Calculated properties

According to HISS, Cs2I3BrF2 (I4mm, #107) (remark: doubtful: it includes the strain energy of another functional's geometry) has a mixing enthalpy with respect to P4/mmm CsI2F and P4/mmm CsBr2F of -26.42 meV/atom.